Computed values

[PBEsol] CdZn2Co6Si3 (Cmmm, orthorhombic) (remark: doubtful: it relaxed to a cell whose proportions differ from the given one's by over 8%): longitudinal sound speed in the polycrystalline material = 6.239 km/s, transverse wave speed c_T in a polycrystalline solid = 3.417 km/s, Debye temperature from elastic constants = 505.2 K
[rVV10] LaH2Cl (R-3m, rhombohedral) (remark: without LO-TO splitting): maximum zone-center phonon frequency (no LO-TO splitting) = 1111 1/cm
[r2SCAN] CoTlB2O6 (R-3, rhombohedral), manganese substitutional on cobalt (Mn_{Co}), 1 out of 4: doped-site bond distance d_avg, averaged over the 6 nearest neighbours = 1.909 Å
[HSE12s] Fe4HfGe2 (100) (P4_2/mnm, tetragonal), 10.4 Å thick film: electronic DOS in a window of about ±0.2 eV centered on the Fermi energy = 0.377 states/eV per atom, spin polarization near the Fermi level = 9.01 %, largest local magnetic moment (spin contribution) = 3.367 μ_B
[r²SCAN+D3(BJ)-ATM] VZrO4 (P2/c, monoclinic), neutral hydrogen interstitial defect (H_{i}), supercell size: 24 atoms, reference: pure elements (remark: doubtful: it includes the strain energy of another functional's geometry): defect formation energy = 0.44 eV
[SG4] NbRuNiAl (F-43m): electronic DOS in a window of about ±0.2 eV centered on the Fermi energy = 0.981 states/eV per atom, mean magnitude of the group velocity on the Fermi surface = 2.869 10⁵ m/s, modulus of rigidity (Hill average) = 39.24 GPa, Hill-averaged Young's modulus = 111.0 GPa, c11 = 227.3 GPa, c12 = 212.9 GPa
[vdW-DF] Ge4Se3Te (Pm, monoclinic), neutral missing selenium atom (V_{Se}) (site 1 of 3), supercell size: 32 atoms, reference: pure elements (remark: doubtful: it includes the strain energy of another functional's geometry): defect formation energy = 1.84 eV
[HSE06] Ag2SiSe3 (P2_1/c, monoclinic): shortest nearest-neighbor distance = 2.242 Å
[HSE12] Ni4Pt3Co2 (C2/m, monoclinic): electronic DOS in a window of about ±0.4 eV centered on the Fermi energy = 0.280 states/eV per atom, spin polarization near the Fermi level = -28.16 %, largest local magnetic moment (spin contribution) = 2.564 μ_B
[PBEsol] Y2TeSe (P63/mmc), (11-20) surface, 10.2 Å film: electronic DOS in a window of about ±0.2 eV centered on the Fermi energy = 0.616 states/eV per atom
[HSE06] fluorite NpO2 (110), 7.5 Å thick film: electron affinity = 1.79 eV
[PBEsol] chalcopyrite AgGaSe2 (I-42d), Zr substituting for Ag, 1 in 8 (remark: doubtful: the moment doesn't fit the electron count, so bands are partly filled on this k-mesh): total magnetization of the cell = 1.679 μ_B, largest local magnetic moment (spin contribution) = 0.632 μ_B